{"formula": "Cu3MgFe2O8", "sg": "C2/m", "xc": "r²SCAN+U", "calculated density [g cm⁻³]": 5.24, "E_hull (compound itself excluded from the hull) [meV atom⁻¹]": 182, "total density of states (TDOS) at E_F [per eV per atom]": 0.18}
{"formula": "DyBeGe", "sg": "P-6m2, hexagonal", "xc": "r2SCAN meta-GGA", "calculated density [g cm⁻³]": 7.58, "E_hull (compound itself excluded from the hull) [meV atom⁻¹]": -68, "total density of states (TDOS) at E_F [per eV per atom]": 0.39}
{"formula": "HgSn4S8", "sg": "R-3m, rhombohedral", "xc": "r²SCAN+rVV10", "calculated density [g cm⁻³]": 4.99, "E_hull (compound itself excluded from the hull) [meV atom⁻¹]": 54, "cohesive energy (E_coh) [eV atom⁻¹]": 3.41, "total density of states (TDOS) at E_F [per eV per atom]": 0.24}
{"formula": "Sc2CO", "sg": "R-3m, rhombohedral", "xc": "r2SCAN meta-GGA", "calculated density [g cm⁻³]": 4.09, "E_hull (compound itself excluded from the hull) [meV atom⁻¹]": 20, "cohesive energy (E_coh) [eV atom⁻¹]": 6.75, "total density of states (TDOS) at E_F [per eV per atom]": 0.02}
{"formula": "Ba6ZrO8", "sg": "Fm-3m", "xc": "r²SCAN+rVV10", "calculated density [g cm⁻³]": 5.61, "E_hull (compound itself excluded from the hull) [meV atom⁻¹]": 70, "cohesive energy (E_coh) [eV atom⁻¹]": 5.86}
{"formula": "ThMgPb", "sg": "I4/mmm, tetragonal", "xc": "r2SCAN meta-GGA", "calculated density [g cm⁻³]": 9.18, "E_hull (compound itself excluded from the hull) [meV atom⁻¹]": -52, "cohesive energy (E_coh) [eV atom⁻¹]": 3.87, "total density of states (TDOS) at E_F [per eV per atom]": 0.35}
{"formula": "Hf2Sn", "sg": "I4/mcm, tetragonal", "xc": "r2SCAN meta-GGA", "calculated density [g cm⁻³]": 11.92, "E_hull (compound itself excluded from the hull) [meV atom⁻¹]": 50, "cohesive energy (E_coh) [eV atom⁻¹]": 5.66, "total density of states (TDOS) at E_F [per eV per atom]": 0.36}
{"formula": "Hg5SeS4", "sg": "R3m, rhombohedral", "xc": "r²SCAN+rVV10", "calculated density [g cm⁻³]": 7.65, "E_hull (compound itself excluded from the hull) [meV atom⁻¹]": 43, "cohesive energy (E_coh) [eV atom⁻¹]": 2.07, "total density of states (TDOS) at E_F [per eV per atom]": 0.01}
{"formula": "calcium magnesium silicide", "sg": "Pnma, orthorhombic", "xc": "r2SCAN meta-GGA", "calculated density [g cm⁻³]": 2.24, "E_hull (compound itself excluded from the hull) [meV atom⁻¹]": -80, "cohesive energy (E_coh) [eV atom⁻¹]": 3.32}
{"formula": "NiIn24As7Se48", "sg": "P1, triclinic", "xc": "r²SCAN+rVV10", "calculated density [g cm⁻³]": 5.45, "E_hull (compound itself excluded from the hull) [meV atom⁻¹]": 46, "cohesive energy (E_coh) [eV atom⁻¹]": 3.25}
{"formula": "Heusler Pd2ZrAl", "xc": "r2SCAN meta-GGA", "calculated density [g cm⁻³]": 8.30, "E_hull (compound itself excluded from the hull) [meV atom⁻¹]": 27, "cohesive energy (E_coh) [eV atom⁻¹]": 5.20, "total density of states (TDOS) at E_F [per eV per atom]": 0.64}
{"formula": "lutetium trihydride", "sg": "P-3c1, trigonal", "xc": "HSE06 hybrid DFT", "calculated density [g cm⁻³]": 8.48, "expt.": "density 8.36 g/cm³ (hexagonal)"}
{"formula": "CsAuSe2", "sg": "P4/mbm, tetragonal", "xc": "r2SCAN meta-GGA", "calculated density [g cm⁻³]": 6.15, "E_hull (compound itself excluded from the hull) [meV atom⁻¹]": -26, "cohesive energy (E_coh) [eV atom⁻¹]": 3.02}
{"formula": "VCu63", "sg": "Fm-3m, cubic", "case": "no spin", "xc": "r2SCAN meta-GGA", "calculated density [g cm⁻³]": 9.16, "cohesive energy (E_coh) [eV atom⁻¹]": 3.89, "total density of states (TDOS) at E_F [per eV per atom]": 0.50}
{"formula": "Sr16Co7SnTe8O48", "sg": "P-1", "xc": "r²SCAN+U", "calculated density [g cm⁻³]": 6.00, "E_hull (compound itself excluded from the hull) [meV atom⁻¹]": 35}
{"formula": "Y13Co2", "sg": "P-1, triclinic", "xc": "r2SCAN meta-GGA", "calculated density [g cm⁻³]": 4.61, "E_hull (compound itself excluded from the hull) [meV atom⁻¹]": 57, "cohesive energy (E_coh) [eV atom⁻¹]": 4.17, "total density of states (TDOS) at E_F [per eV per atom]": 1.02}